DFT results

Task: estimate the HSE06 (partly with r2SCAN force constants) + T-matrix and Boltzmann transport result for Sb incorporated on the Al sublattice (Sb_Al) in cubic AlP (charge +2, defect conc. 1E20 cm-3, w/o free-carrier scattering) (remark: the same calculation in r2SCAN missed its lab check on dopants that give free carriers; the defect's scattering is probably a little low).
Answer: mean phonon-defect scattering rate from the force-constant change alone (1 THz) 0.018 ns⁻¹, mean phonon-defect scattering rate from the force-constant change alone (1.5 THz) 0.12 ns⁻¹, mean phonon-defect scattering rate from the force-constant change alone (2 THz) 0.45 ns⁻¹, mean phonon-defect scattering rate from the force-constant change alone (3 THz) 3.8 ns⁻¹, mean phonon-defect scattering rate from the force-constant change alone (4 THz) 25 ns⁻¹ and mean phonon-defect scattering rate from the force-constant change alone (6 THz) 17 ns⁻¹

Q: What does HSE06 (partly with r2SCAN force constants) + T-matrix and Boltzmann transport give for Gd incorporated on the In sublattice (Gd_In) in zinc-blende InP in #216 (defect conc. 1E20/cm³, charge 0) (remark: the same calculation in r2SCAN missed its lab check)?
A: The mean phonon-defect scattering rate from the force-constant change alone (0.5 THz) is 0.11 ns⁻¹, the mean phonon-defect scattering rate from the force-constant change alone (1 THz) is 2.7 ns⁻¹, the mean phonon-defect scattering rate from the force-constant change alone (1.5 THz) is 41 ns⁻¹, the mean phonon-defect scattering rate from the force-constant change alone (2 THz) is 51 ns⁻¹ and the mean phonon-defect scattering rate from the force-constant change alone (3 THz) is 16 ns⁻¹.

Q: What does HSE06 (partly with r2SCAN force constants) + T-matrix and Boltzmann transport give for Ge incorporated on the Al sublattice (Ge_Al) in wurtzite AlN in #186 (charge +1, defect conc. 1E20 cm-3, w/o free-carrier scattering) (remark: the same calculation in r2SCAN missed its lab check on dopants that give free carriers; the defect's scattering is probably a little low)?
A: The mean phonon-defect scattering rate from the force-constant change alone (2 THz) is 0.014 ns⁻¹, the mean phonon-defect scattering rate from the force-constant change alone (3 THz) is 0.090 ns⁻¹, the mean phonon-defect scattering rate from the force-constant change alone (4 THz) is 0.29 ns⁻¹, the mean phonon-defect scattering rate from the force-constant change alone (6 THz) is 1.6 ns⁻¹, the mean phonon-defect scattering rate from the force-constant change alone (8 THz) is 8.9 ns⁻¹ and the mean phonon-defect scattering rate from the force-constant change alone (12 THz) is 11 ns⁻¹.

Task: estimate the r2SCAN + T-matrix and Boltzmann transport result for Co on Ga's site in ZnInGaO4 in R3m (ordered model, neutral, 2 unpaired electrons, 1e20 defects/cm³) (remark: this method missed its lab check; leaves out scattering by the defect's spin or reorientation; the real, disordered material conducts heat much less well).
Answer: mean phonon-defect scattering rate from the force-constant change alone (0.5 THz) 0.0018 ns⁻¹, mean phonon-defect scattering rate from the force-constant change alone (1 THz) 0.024 ns⁻¹, mean phonon-defect scattering rate from the force-constant change alone (1.5 THz) 0.11 ns⁻¹, mean phonon-defect scattering rate from the force-constant change alone (2 THz) 0.38 ns⁻¹, mean phonon-defect scattering rate from the force-constant change alone (3 THz) 15 ns⁻¹ and mean phonon-defect scattering rate from the force-constant change alone (4 THz) 7.3 ns⁻¹

Q: What does PBEsol (partly with r2SCAN force constants) + T-matrix and Boltzmann transport give for Na incorporated on the Ga sublattice (Na_Ga) in corundum-type Ga₂O₃ (charge -2, defect conc. 1E20 cm-3, w/o free-carrier scattering) (remark: the same calculation in r2SCAN missed its lab check on dopants that give free carriers; the defect's scattering is probably a little low)?
A: The mean phonon-defect scattering rate from the force-constant change alone (1.5 THz) is 0.87 ns⁻¹, the mean phonon-defect scattering rate from the force-constant change alone (2 THz) is 3.1 ns⁻¹, the mean phonon-defect scattering rate from the force-constant change alone (3 THz) is 30 ns⁻¹, the mean phonon-defect scattering rate from the force-constant change alone (4 THz) is 58 ns⁻¹, the mean phonon-defect scattering rate from the force-constant change alone (6 THz) is 74 ns⁻¹ and the mean phonon-defect scattering rate from the force-constant change alone (8 THz) is 130 ns⁻¹.

Task: estimate the PBEsol (partly with r2SCAN force constants) + T-matrix and Boltzmann transport result for Sn incorporated on the Ga sublattice (Sn_Ga) in zinc-blende GaP (charge +1, defect conc. 1E20 cm-3, w/o free-carrier scattering) (remark: the same calculation in r2SCAN missed its lab check on dopants that give free carriers; the defect's scattering is probably a little low).
Answer: mean phonon-defect scattering rate from the force-constant change alone (0.5 THz) 0.00061 ns⁻¹, mean phonon-defect scattering rate from the force-constant change alone (1 THz) 0.013 ns⁻¹, mean phonon-defect scattering rate from the force-constant change alone (1.5 THz) 0.089 ns⁻¹, mean phonon-defect scattering rate from the force-constant change alone (2 THz) 0.47 ns⁻¹ and mean phonon-defect scattering rate from the force-constant change alone (3 THz) 11 ns⁻¹

Q: What does HSE06 (partly with r2SCAN force constants) + T-matrix and Boltzmann transport give for Hf incorporated on the Si sublattice (Hf_Si) in 3C-SiC (defect conc. 1E20/cm³, charge 0) (remark: the same calculation in r2SCAN missed its lab check; from a small supercell, whose images affect the defect strongly)?
A: The mean phonon-defect scattering rate from the force-constant change alone (2 THz) is 0.22 ns⁻¹, the mean phonon-defect scattering rate from the force-constant change alone (3 THz) is 1.2 ns⁻¹, the mean phonon-defect scattering rate from the force-constant change alone (4 THz) is 4.8 ns⁻¹, the mean phonon-defect scattering rate from the force-constant change alone (6 THz) is 57 ns⁻¹, the mean phonon-defect scattering rate from the force-constant change alone (8 THz) is 140 ns⁻¹ and the mean phonon-defect scattering rate from the force-constant change alone (12 THz) is 29 ns⁻¹.

Task: estimate the HSE06 (partly with r2SCAN force constants) + T-matrix and Boltzmann transport result for Pt incorporated on the In sublattice (Pt_In) in bixbyite In₂O₃ in #206 (S₆ site of the In sublattice, net charge +1, 1x10^20 defects per cm^3, ignoring scattering by free electrons and holes) (remark: the same calculation in r2SCAN missed its lab check on dopants that give free carriers; the defect's scattering is probably a little low).
Answer: mean phonon-defect scattering rate from the force-constant change alone (0.5 THz) 0.016 ns⁻¹, mean phonon-defect scattering rate from the force-constant change alone (1 THz) 0.22 ns⁻¹, mean phonon-defect scattering rate from the force-constant change alone (1.5 THz) 0.97 ns⁻¹, mean phonon-defect scattering rate from the force-constant change alone (2 THz) 2.9 ns⁻¹, mean phonon-defect scattering rate from the force-constant change alone (3 THz) 20 ns⁻¹ and mean phonon-defect scattering rate from the force-constant change alone (4 THz) 33 ns⁻¹

Task: estimate the PBEsol (partly with r2SCAN force constants) + T-matrix and Boltzmann transport result for Te at a substitutional site (Te_Si) in diamond cubic Si in #227 (charge +2, defect conc. 1E20 cm-3, w/o free-carrier scattering) (remark: the same calculation in r2SCAN missed its lab check on dopants that give free carriers).
Answer: mean phonon-defect scattering rate from the force-constant change alone (1 THz) 0.022 ns⁻¹, mean phonon-defect scattering rate from the force-constant change alone (1.5 THz) 0.13 ns⁻¹, mean phonon-defect scattering rate from the force-constant change alone (2 THz) 0.53 ns⁻¹, mean phonon-defect scattering rate from the force-constant change alone (3 THz) 15 ns⁻¹, mean phonon-defect scattering rate from the force-constant change alone (4 THz) 55 ns⁻¹ and mean phonon-defect scattering rate from the force-constant change alone (6 THz) 27 ns⁻¹

Q: What does HSE06 (partly with r2SCAN force constants) + T-matrix and Boltzmann transport give for Ir at a substitutional site (Ir_C) in diamond (C) (charge +1, defect conc. 1E20 cm-3, w/o free-carrier scattering) (remark: the same calculation in r2SCAN missed its lab check on dopants that give free carriers; from a small supercell, whose images affect the defect strongly)?
A: The mean phonon-defect scattering rate from the force-constant change alone (4 THz) is 0.12 ns⁻¹, the mean phonon-defect scattering rate from the force-constant change alone (6 THz) is 0.64 ns⁻¹, the mean phonon-defect scattering rate from the force-constant change alone (8 THz) is 2.2 ns⁻¹, the mean phonon-defect scattering rate from the force-constant change alone (12 THz) is 21 ns⁻¹, the mean phonon-defect scattering rate from the force-constant change alone (16 THz) is 170 ns⁻¹ and the mean phonon-defect scattering rate from the force-constant change alone (24 THz) is 98 ns⁻¹.

Task: estimate the r2SCAN + T-matrix and Boltzmann transport result for C on B's site in BN in F-43m (neutral, 1 unpaired electron, 1e20 defects/cm³) (remark: this method missed its lab check; leaves out scattering by the defect's spin or reorientation).
Answer: mean phonon-defect scattering rate from the force-constant change alone (3 THz) 0.040 ns⁻¹, mean phonon-defect scattering rate from the force-constant change alone (4 THz) 0.13 ns⁻¹, mean phonon-defect scattering rate from the force-constant change alone (6 THz) 0.74 ns⁻¹, mean phonon-defect scattering rate from the force-constant change alone (8 THz) 2.9 ns⁻¹, mean phonon-defect scattering rate from the force-constant change alone (12 THz) 26 ns⁻¹ and mean phonon-defect scattering rate from the force-constant change alone (16 THz) 63 ns⁻¹

Task: estimate the PBEsol (partly with r2SCAN force constants) + T-matrix and Boltzmann transport result for Bi on Ge's site in diamond-cubic Ge in Fd-3m (charge +1, no free-carrier scattering, 1e20 defects/cm³) (remark: the same calculation in r2SCAN missed its lab check on dopants that give free carriers; the host's gap nearly or wholly closes in this functional).
Answer: mean phonon-defect scattering rate from the force-constant change alone (0.5 THz) 0.0053 ns⁻¹, mean phonon-defect scattering rate from the force-constant change alone (1 THz) 0.11 ns⁻¹, mean phonon-defect scattering rate from the force-constant change alone (1.5 THz) 2.4 ns⁻¹, mean phonon-defect scattering rate from the force-constant change alone (2 THz) 32 ns⁻¹, mean phonon-defect scattering rate from the force-constant change alone (3 THz) 21 ns⁻¹ and mean phonon-defect scattering rate from the force-constant change alone (4 THz) 0.61 ns⁻¹

Task: estimate the HSE06 (partly with r2SCAN force constants) + T-matrix and Boltzmann transport result for an interstitial B atom (Bᵢ) in zinc-blende GeSi (ordered host, 1×10²⁰ defects per cm³ in charge state +1, excluding free-carrier scattering) (remark: the same calculation in r2SCAN missed its lab check on dopants that give free carriers; from a small supercell, whose images affect the defect strongly; the real, disordered material conducts heat much less well).
Answer: mean phonon-defect scattering rate from the force-constant change alone (0.5 THz) 0.0011 ns⁻¹, mean phonon-defect scattering rate from the force-constant change alone (1 THz) 0.027 ns⁻¹, mean phonon-defect scattering rate from the force-constant change alone (1.5 THz) 0.21 ns⁻¹, mean phonon-defect scattering rate from the force-constant change alone (2 THz) 1.3 ns⁻¹, mean phonon-defect scattering rate from the force-constant change alone (3 THz) 36 ns⁻¹ and mean phonon-defect scattering rate from the force-constant change alone (4 THz) 94 ns⁻¹

Task: estimate the HSE06 (partly with r2SCAN force constants) + T-matrix and Boltzmann transport result for Sn incorporated on the Si sublattice (Sn_Si) in beta-Si₃N₄ (defect conc. 1E20/cm³, charge 0) (remark: the same calculation in r2SCAN missed its lab check; this method makes the pure crystal's conductivity far too high).
Answer: mean phonon-defect scattering rate from the force-constant change alone (2 THz) 0.38 ns⁻¹, mean phonon-defect scattering rate from the force-constant change alone (3 THz) 5.4 ns⁻¹, mean phonon-defect scattering rate from the force-constant change alone (4 THz) 9.2 ns⁻¹, mean phonon-defect scattering rate from the force-constant change alone (6 THz) 77 ns⁻¹, mean phonon-defect scattering rate from the force-constant change alone (8 THz) 130 ns⁻¹ and mean phonon-defect scattering rate from the force-constant change alone (12 THz) 96 ns⁻¹

Q: What does HSE06 (partly with r2SCAN force constants) + T-matrix and Boltzmann transport give for Zn incorporated on the Ga sublattice (Zn_Ga) in zinc-blende GaAs (charge -1, defect conc. 1E20 cm-3, w/o free-carrier scattering) (remark: the same calculation in r2SCAN missed its lab check on dopants that give free carriers; the defect's scattering is probably a little low; the change in the bonds probably reaches beyond the atoms calculated)?
A: The mean phonon-defect scattering rate from the force-constant change alone (0.5 THz) is 0.0037 ns⁻¹, the mean phonon-defect scattering rate from the force-constant change alone (1 THz) is 0.070 ns⁻¹, the mean phonon-defect scattering rate from the force-constant change alone (1.5 THz) is 0.66 ns⁻¹, the mean phonon-defect scattering rate from the force-constant change alone (2 THz) is 8.2 ns⁻¹, the mean phonon-defect scattering rate from the force-constant change alone (3 THz) is 14 ns⁻¹ and the mean phonon-defect scattering rate from the force-constant change alone (4 THz) is 0.78 ns⁻¹.

Task: estimate the r2SCAN + T-matrix and Boltzmann transport result for K incorporated on the Al sublattice (K_Al) in alpha-Al₂O₃ (charge state -2, off-center K, free-carrier scattering neglected, defect concentration 1×10²⁰ cm⁻³) (remark: this method missed its lab check on dopants that give free carriers; the defect's scattering is probably a little low).
Answer: mean phonon-defect scattering rate from the force-constant change alone (2 THz) 1.0 ns⁻¹, mean phonon-defect scattering rate from the force-constant change alone (3 THz) 5.4 ns⁻¹, mean phonon-defect scattering rate from the force-constant change alone (4 THz) 21 ns⁻¹, mean phonon-defect scattering rate from the force-constant change alone (6 THz) 160 ns⁻¹, mean phonon-defect scattering rate from the force-constant change alone (8 THz) 190 ns⁻¹ and mean phonon-defect scattering rate from the force-constant change alone (12 THz) 230 ns⁻¹